Ca9CdO10 (space group No. 65) was studied in r2SCAN, where its shear modulus equals 79 GPa and its E equals 195 GPa. Within r2SCAN, Sc2ReSi2 (space group No. 127) is found to have a shear modulus of 106 GPa and an E of 257 GPa. Within r2SCAN, NiPt4Cu (space group No. 156) is found to have a shear modulus of 79 GPa and an E of 214 GPa. Within r2SCAN, NaGe2 (space group No. 12) is found to have a shear modulus of 25 GPa and an E of 59 GPa. Within r2SCAN, Al3TaN4 (space group No. 194) is found to have a shear modulus of 244 GPa and an E of 576 GPa. Within r2SCAN+D4, Fr3SbTe3 (space group No. 15) is found to have a shear modulus of 6 GPa and an E of 16 GPa. Mg2Ag3Ga (space group No. 65) was studied in r2SCAN, where its shear modulus equals 24 GPa and its E equals 66 GPa. PbTiI6 (space group No. 2) was studied in r2SCAN+rVV10, where its shear modulus equals 9 GPa and its E equals 23 GPa. double perovskite LiBa2ReO6 was studied in r2SCAN, where its shear modulus equals 49 GPa and its E equals 125 GPa. Within r2SCAN, Fe3Pd (space group No. 129) is found to have a shear modulus of 60 GPa and an E of 160 GPa. Zn11PdTe8Se4 (space group No. 1) was studied in r2SCAN+rVV10, where its shear modulus equals 20 GPa and its E equals 54 GPa. LaNiGa (space group Pnma) was studied in PBEsol, where its shear modulus equals 31 GPa and its E equals 82 GPa. BaHg3ZnTe5 (space group No. 198) was studied in r2SCAN, where its shear modulus equals 10 GPa and its E equals 25 GPa. ErCo3Si2 (space group No. 74) was studied in r2SCAN, where its shear modulus equals 121 GPa and its E equals 298 GPa. Within r2SCAN, Li5CoIr3 (space group No. 189) is found to have a shear modulus of 29 GPa and an E of 81 GPa. Zr30In4BCBi18 (space group No. 157) was studied in r2SCAN, where its shear modulus equals 53 GPa and its E equals 135 GPa. GeV2O5 (space group Cmcm) was studied in r2SCAN, where its shear modulus equals 85 GPa and its E equals 223 GPa. Ta4NbC5 (space group No. 194) was studied in r2SCAN, where its shear modulus equals 207 GPa and its E equals 514 GPa. Ni5BeB2 (space group No. 140) was studied in r2SCAN, where its shear modulus equals 82 GPa and its E equals 221 GPa. Within r2SCAN, Tc3CoGe4 (space group R3) is found to have a shear modulus of 95 GPa and an E of 244 GPa. Cs2NiW3O12 (space group No. 155) was studied in r2SCAN+U, where its shear modulus equals 64 GPa and its E equals 164 GPa. Sc2ZrGa (space group No. 164) was studied in r2SCAN, where its shear modulus equals 44 GPa and its E equals 112 GPa. Ba8Ga3 (space group No. 2) was studied in PBEsol, where its shear modulus equals 6 GPa and its E equals 16 GPa. Within r2SCAN, Ru2ZrSi (space group No. 225) is found to have a shear modulus of 113 GPa and an E of 292 GPa.